Computed values

Within HSE06, monoclinic AgAlMgTe$_{3}$ (Cm) is found to have a ΔH$_{f}$ of -0.65 eV per atom.